1. Cu (100), bare, reaction MoCl5 → MoCl4* + Cl* at a full inhibitor layer of (dimethylamino)trimethylsilane (bound by SiMe3(NMe2) → SiC5H14N* + ½ H2; 2.0 per nm²), in-plane cell area 1.01 nm²: optB88-vdW//r2SCAN+rVV10 (remark: not checked against measurements) reaction energy (from the separated reactants to the adsorbed products) -2.27 eV
2. wurtzite CoO(0001) with 5.7 bridging OH per nm² (a model of native cobalt oxide), reaction Ru(tmm)(CO)3 → C7H5O3Ru* + H* (by C-H scission, and then H2O leaves to the gas; Ru(tmm)(CO)3 = tricarbonyl(trimethylenemethane)ruthenium) at a full inhibitor layer of 3-hexyne (bound by hexyne + H* → C6H11*; 2.8 per nm²), lateral cell area 1.40 nm², under 10 Pa of gas: transition-state theory on optB88-vdW//r2SCAN+rVV10 (remark: not checked against measurements; an unconfirmed saddle; this method nearly closes the oxide's gap; with estimated vibrations) log10 of the net rate per site in s⁻¹, ignoring competing reactions (150 °C) -32.3, log10 of the net rate per site in s⁻¹, ignoring competing reactions (250 °C) -25.5, log10 of the net rate per site in s⁻¹, ignoring competing reactions (350 °C) -20.9
3. bare Pt(111), H2O adsorbed on a full inhibitor layer of butylphosphonic acid (bound by BuPO3H2 → PC4H10O3* + ½ H2; 4.8 per nm²), 1.67 nm² cell: transition-state theory on r2SCAN+rVV10 (remark: this method missed its lab check on layers' densities and losses) Arrhenius activation energy of molecular desorption (250 °C) 0.30 eV, log10 of the prefactor of molecular desorption in s⁻¹ (250 °C) 15.8, log10 of the rate constant of molecular desorption in s⁻¹ (150 °C) 12.2, log10 of the rate constant of molecular desorption in s⁻¹ (250 °C) 12.9
4. Ru (0001), bare, trihydrido(trimethylamine)aluminium adsorbed on a full inhibitor layer of (dimethylamino)trimethylsilane (bound by SiMe3(NMe2) → SiC5H14N* + ½ H2; 1.9 per nm²), in-plane cell area 1.57 nm²: optB88-vdW//r2SCAN+rVV10 (remark: not checked against measurements; it binds more strongly between the inhibitors) molecular adsorption energy (negative if bound) -0.54 eV
5. amorphous HfO2 with 6.7 OH per nm², reaction Hf(NEtMe)4 → HfC12H32N4(H)* (in which the surface's O-H bond parts, with what it took from the surface in brackets; Hf(NEtMe)4 = tetrakis(ethylmethylamido)hafnium) at a full inhibitor layer of bis(dimethylamino)dimethylsilane (bound by SiMe2(NMe2)2 + H* → SiC4H12N* + C2H7N; 1.7 per nm²), 1.19 nm² cell, gas at 10 Pa: transition-state theory on rev-vdW-DF2//r2SCAN+rVV10 (remark: not checked against measurements; a product has no bond to the surface, and might desorb; one patch of a glass that a learned potential made; the product can fall back, so it assumes a further step that takes 1 s; with estimated vibrations) log10 of the net rate per site in s⁻¹, ignoring competing reactions (150 °C) -14.4, log10 of the net rate per site in s⁻¹, ignoring competing reactions (250 °C) -15.1, log10 of the net rate per site in s⁻¹, ignoring competing reactions (350 °C) -15.6
6. clean (100)-oriented TiN surface, inhibitor layer of (dimethylamino)dimethyl(octyl)silane (bound by SiMe2(nOct)(NMe2) → SiC12H28N* + ½ H2), inhibitor coverage 0.6 nm⁻² (molecules), 1.78 nm² cell: r2SCAN+rVV10 (remark: this layer may not form) work function 2.56 eV
7. amorphous MoO3 with 4.1 OH per nm² (a model of molybdenum's native oxide), Mo(C6H6)2 adsorbed, 1.46 nm² cell: r2SCAN+rVV10 (remark: one patch of a glass that a learned potential made) change in the cell's dipole moment on adsorption (positive if its positive end points outward) 1.68 e Å, zero-point correction to the adsorption energy 0.14 eV, harmonic entropy of adsorption (250 °C, 1 bar) -184 J/(mol K)
8. clean (100)-oriented TiC surface, reaction HfCp(NMe2)3 → C11H22HfN3* + H* (by C-H scission; HfCp(NMe2)3 = (cyclopentadienyl)tris(dimethylamido)hafnium), lateral cell area 1.21 nm², under 10 Pa of gas: transition-state theory on optB88-vdW//r2SCAN+rVV10 (remark: r2SCAN+rVV10 missed its lab check on sticking probabilities; with estimated vibrations) log10 of the rate constant of the reaction from the adsorbed state in s⁻¹ (250 °C) 2.3